Simulation summary

silicon, Au–B complex (Au_Si–B_Si), charge 0, spin 1, about C1 symmetry, nucleus: Si with 4 Si at 2.35 to 2.39 Å, 3.6 Å from the atom with the most spin / HSE06 (remark: the ground state is unsure) / net spin on the atom (in its Voronoi cell) 0.046 electrons / net s spin on the atom (in its PAW sphere) 0.004 electrons / net p spin on the atom (in its PAW sphere) 0.019 electrons / net d spin on the atom (in its PAW sphere) 0.001 electrons
4H-silicon carbide, F–P complex (F_C–P_Si), 4H polytype, charge +1, spin 1/2, on the hexagonal site of Si and the quasi-cubic site of C, about C1 symmetry, nucleus: Si with 4 C at 1.88 to 1.91 Å, 3.09 Å from the atom with the most spin / PBEsol on HSE06 geometries / net spin on the atom (in its Voronoi cell) 0.012 electrons
monoclinic hafnia in P2₁/c, O-site C (C_O), charge +1, spin 1/2, on the O site with 3 Hf at a mean 2.08 Å, about C1 symmetry, nucleus: O with 3 Hf at 2.04 to 2.10 Å, 2.76 Å from the atom with the most spin / r2SCAN on HSE06 geometries / net spin on the atom (in its Voronoi cell) 0.029 electrons
sinoite (disilicon dinitride oxide), missing Si atom (v_Si), charge +1, spin 1/2, about C1 symmetry, nucleus: Si with 1 O at 1.62 Å and 3 N at 1.72 to 1.73 Å, 4.3 Å from the atom with the most spin / PBEsol on HSE06 geometries (remark: the state is in doubt) / net spin on the atom (in its Voronoi cell) 0.000 electrons
germanium, lattice vacancy (v_Ge), at the measured lattice, charge -3, spin 1/2, about C1 symmetry, nucleus: Ge with 3 Ge at 2.49 to 2.53 Å, with the most spin / DD-PBE0 on HSE06 geometries (remark: probably depends on the cell's size; sensitive to the k-mesh) / net spin on the atom (in its Voronoi cell) 0.140 electrons
zircon-type hafnium silicate, missing Si atom (v_Si), charge -2, spin 1, about C2 symmetry, nucleus: Hf with 8 O at 1.93 to 2.37 Å, 4.42 Å from the atom with the most spin, mean of 2 alike / DD-PBE0 on HSE06 geometries (remark: this charge is never the stable one) / net spin on the atom (in its Voronoi cell) 0.002 electrons
monoclinic zirconium dioxide in P2₁/c, H–O complex (Hᵢ–Oᵢ), charge 0, spin 1/2, about C1 symmetry, nucleus: Zr with 8 O at 2.10 to 2.40 Å, 2.21 Å from the atom with the most spin / HSE06 (remark: this charge is never the stable one) / net spin on the atom (in its Voronoi cell) -0.010 electrons / net s spin on the atom (in its PAW sphere) -0.002 electrons / net p spin on the atom (in its PAW sphere) -0.001 electrons / net d spin on the atom (in its PAW sphere) -0.006 electrons
α-quartz silica, C–Ge complex (C_Si–Ge_Si), charge +1, spin 1/2, about C1 symmetry, nucleus: Si with 4 O at 1.61 to 1.62 Å, 4.17 Å from the atom with the most spin / DD-PBE0 on HSE06 geometries / net spin on the atom (in its Voronoi cell) 0.000 electrons